{"compound": "bare (0001) face of ruthenium", "system": "reaction Zr(NMe2)4 → C8H23N4Zr* + H* (by C-H scission; Zr(NMe2)4 = tetrakis(dimethylamido)zirconium), 1.01 nm² cell, gas at 10 Pa", "method": "transition-state theory on optB88-vdW//r²SCAN+rVV10", "remark": "r2SCAN+rVV10 missed its lab check on sticking probabilities; crowded by its periodic images", "log10(r_net / s⁻¹) per site at 150 °C, competing reactions neglected": 4.2, "log10(r_net / s⁻¹) per site at 250 °C, competing reactions neglected": 4.1, "log10(r_net / s⁻¹) per site at 350 °C, competing reactions neglected": 4.1, "log10(r_net / s⁻¹) per site at 450 °C, competing reactions neglected": 4.1}
{"compound": "amorphous Si₃N₄ (4.3 NH₂ and 4.3 NH per nm²) with MoOF₄ chemisorbed at a surface N-H site as N-MoOF₃* after loss of HF", "system": "reaction MoOF3* + H2 → MoHOF2* + HF, 1.16 nm² cell, gas at 10 Pa", "method": "transition-state theory on optB88-vdW//r²SCAN+rVV10", "remark": "not checked against measurements; an unconfirmed saddle; its edge-sharing tetrahedra may be unusually reactive; one patch of a glass that a learned potential made; the slab has a lower form; with estimated vibrations", "log10(r_net / s⁻¹) per site at 150 °C, competing reactions neglected": -14.7, "log10(r_net / s⁻¹) per site at 250 °C, competing reactions neglected": -11.2, "log10(r_net / s⁻¹) per site at 350 °C, competing reactions neglected": -8.7, "log10(r_net / s⁻¹) per site at 450 °C, competing reactions neglected": -6.9}
{"compound": "SiOCH model surface of methylated a-SiO₂ (2.8 Si-CH₃/nm², 1.4 OH/nm²)", "system": "reaction O-H* + Ta(NMe2)5 → O-Ta(NMe2)4* + HNMe2 (Ta(NMe2)5 = pentakis(dimethylamido)tantalum) at a full inhibitor layer of bis(dimethylamino)dimethylsilane (bound by SiMe2(NMe2)2 + H* → SiC4H12N* + C2H7N; 0.7 per nm²), 1.45 nm² cell, gas at 10 Pa", "method": "transition-state theory on rev-vdW-DF2//r²SCAN+rVV10", "remark": "not checked against measurements; from a constrained structure, not a true saddle; one patch of a glass that a learned potential made; the slab may have a lower form; with estimated vibrations", "log10(r_net / s⁻¹) per site at 150 °C, competing reactions neglected": -7.9, "log10(r_net / s⁻¹) per site at 250 °C, competing reactions neglected": -6.8, "log10(r_net / s⁻¹) per site at 350 °C, competing reactions neglected": -6.0}
{"compound": "amorphous TiO₂ film surface with an areal OH density of 4.1/nm²", "system": "reaction Hf(OtBu)4 → Hf(OtBu)3* + OtBu* (Hf(OtBu)4 = tetrakis(tert-butoxo)hafnium), 1.46 nm² cell, gas at 10 Pa", "method": "transition-state theory on rev-vdW-DF2//r²SCAN+rVV10", "remark": "this method missed its lab check on sticking probabilities; crowded by its periodic images; one patch of a glass that a learned potential made; the product can fall back, so it assumes a further step that takes 1 s; the product is barely a minimum", "log10(r_net / s⁻¹) per site at 150 °C, competing reactions neglected": -2.6, "log10(r_net / s⁻¹) per site at 250 °C, competing reactions neglected": -2.1, "log10(r_net / s⁻¹) per site at 350 °C, competing reactions neglected": -4.0, "log10(r_net / s⁻¹) per site at 450 °C, competing reactions neglected": -5.8}
{"compound": "bare (110) face of molybdenum", "system": "reaction Mo(CO)6 → Mo(CO)5* + CO* at a full inhibitor layer of butylphosphonic acid (bound by BuPO3H2 → PC4H10O3* + ½ H2; 5.9 per nm²), 1.54 nm² cell, gas at 10 Pa", "method": "transition-state theory on rev-vdW-DF2//r²SCAN+rVV10", "remark": "not checked against measurements; a surface atom is drawn up, over an unknown barrier; from a constrained structure, not a true saddle; its electronic state is in doubt; the final products' energy is unknown; the inhibitors move aside, over an unknown barrier; with estimated vibrations", "log10(r_net / s⁻¹) per site at 150 °C, competing reactions neglected": -91.4, "log10(r_net / s⁻¹) per site at 250 °C, competing reactions neglected": -74.6, "log10(r_net / s⁻¹) per site at 350 °C, competing reactions neglected": -63.2}
{"compound": "amorphous HfO₂ film surface with an areal OH density of 6.7/nm²", "system": "reaction [CH3O3S]* + Hf(NMe2)4 → NMe2* + [CH3O3S]Hf(NMe2)3* (Hf(NMe2)4 = tetrakis(dimethylamido)hafnium) at a full inhibitor layer of methanesulfonic acid (bound by MeSO3H + OH* → CH3SO3* + H2O; 4.2 per nm²), less one molecule per cell,, 1.19 nm² cell, gas at 10 Pa", "method": "transition-state theory on optB88-vdW//r²SCAN+rVV10", "remark": "not checked against measurements; from a constrained structure, not a true saddle; in the adsorbed product the ligand only bridges to the surface; one patch of a glass that a learned potential made; the product can fall back, so it assumes a further step that takes 1 s; the reference layer relaxed to a lower form; with estimated vibrations", "log10(r_net / s⁻¹) per site at 150 °C, competing reactions neglected": -13.7, "log10(r_net / s⁻¹) per site at 250 °C, competing reactions neglected": -15.0, "log10(r_net / s⁻¹) per site at 350 °C, competing reactions neglected": -16.0}
{"compound": "0.50 ML O/W(110) in the (2×1) phase (3-fold hollow sites)", "system": "reaction SiMe3(NMe2) → SiMe3* + NMe2* (SiMe3(NMe2) = (dimethylamino)trimethylsilane), 1.13 nm² cell, gas at 10 Pa", "method": "transition-state theory on optB88-vdW//r²SCAN+rVV10", "remark": "r2SCAN+rVV10 missed its lab check on sticking probabilities; with estimated vibrations", "log10(r_net / s⁻¹) per site at 150 °C, competing reactions neglected": -2.4, "log10(r_net / s⁻¹) per site at 250 °C, competing reactions neglected": -2.6, "log10(r_net / s⁻¹) per site at 350 °C, competing reactions neglected": -2.8, "log10(r_net / s⁻¹) per site at 450 °C, competing reactions neglected": -3.6}
{"compound": "clean TiN(100)", "system": "reaction PhCOOH → C7H5O2* + H* (by O-H scission, with the H going to the surface's N; PhCOOH = benzoic acid), 1.16 nm² cell, gas at 10 Pa", "method": "transition-state theory on rev-vdW-DF2//r²SCAN+rVV10", "remark": "this method missed its lab check on sticking probabilities; a structure isn't fully relaxed; the path was followed in a higher electronic state; the product can fall back, so it assumes a further step that takes 1 s", "log10(r_net / s⁻¹) per site at 150 °C, competing reactions neglected": 4.1, "log10(r_net / s⁻¹) per site at 250 °C, competing reactions neglected": 2.7, "log10(r_net / s⁻¹) per site at 350 °C, competing reactions neglected": 0.1, "log10(r_net / s⁻¹) per site at 450 °C, competing reactions neglected": -1.9}
{"compound": "amorphous Al₂O₃ film surface with an areal OH density of 7.2/nm²", "system": "reaction O-H* + SiH3Cl → O-SiH3* + HCl, 1.11 nm² cell, gas at 10 Pa", "method": "transition-state theory on ωB97M-V//r²SCAN+rVV10", "remark": "r2SCAN+rVV10 missed its lab check on sticking probabilities; a higher saddle may lie on the way; includes a surface proton's move; one patch of a glass that a learned potential made; other bonds change too; the saddle may be that of another motion; the slab has a lower form", "log10(r_net / s⁻¹) per site at 150 °C, competing reactions neglected": 3.6, "log10(r_net / s⁻¹) per site at 250 °C, competing reactions neglected": 2.9, "log10(r_net / s⁻¹) per site at 350 °C, competing reactions neglected": 2.4, "log10(r_net / s⁻¹) per site at 450 °C, competing reactions neglected": 2.1}